LDA run on Ti-doped polar orthorhombic HfO2 (Pca2₁) with Ti on 12.5% of cation sites, (111) film at +2% biaxial strain, one quasi-random Hf28Ti4O64 cell, uniform polarization reversal with oxygen crossing the cation planes, through Pbcm (remark: the same calculation in r2SCAN+rVV10 missed its lab check; real films switch at far lower fields) finished: ideal coercive field from the steepest point of the switching energy profile, forward = 16.3 MV/cm, backward intrinsic coercive field (maximum-slope estimate from the switching path) = 18.1 MV/cm
HSE06-D3(BJ)//r2SCAN+rVV10 with a ωB97M-V cluster correction run on Ge(111), with one H on each top Ge atom, etch step (*Ge)SiBr3 + HCl(g) → *GeH + SiBr3Cl(g) (HCl breaking the last Si-Ge back bond), 1.25 nm² cell (remark: not checked against measurements) finished: pre-reaction adsorption energy (negative = favorable) = -0.23 eV, energy of the separated products relative to the separated reactants = -0.05 eV, reaction energy from separated reactants to adsorbed products = -0.50 eV, desorption energy of the gas-phase product = 0.45 eV